[RPBE//r2SCAN+rVV10] clean silicon (001) 2×1 surface under an equibiaxial in-plane strain of −3.0%, neutral N atom on Si's site, 2.22 nm² cell (remark: r2SCAN+rVV10 missed its lab check; includes a rearrangement of the surface): segregation energy from the ninth atomic layer to the top atomic layer (negative if favourable) = -1.91 eV, segregation energy from the ninth atomic layer to the third atomic layer (between the dimer rows) (negative if favourable) = -0.01 eV, segregation energy from the ninth atomic layer to the third atomic layer (under a dimer row) (negative if favourable) = -1.21 eV, segregation energy from the ninth atomic layer to the fourth atomic layer (between the dimer rows) (negative if favourable) = -0.07 eV, segregation energy from the ninth atomic layer to the fourth atomic layer (under a dimer row) (negative if favourable) = -1.21 eV, segregation energy from the ninth atomic layer to the sixth atomic layer (negative if favourable) = -0.11 eV